Computed values

Formula & Symmetry & Functional & Result \\
\hline
CrRu$_2$ & Cmcm, No. 63 & r²SCAN & magnetic moment 0.00 μB per atom \\
InRuO$_3$ & C2/c, No. 15 & r²SCAN & magnetic moment 0.00 μB per atom \\
Li$_4$Fe$_4$GeAs$_3$ & P4mm, No. 99 & r²SCAN & bulk modulus 53 GPa \\
YNi$_2$C$_2$ & Cmcm, No. 63 & r²SCAN & magnetic moment 0.00 μB per atom \\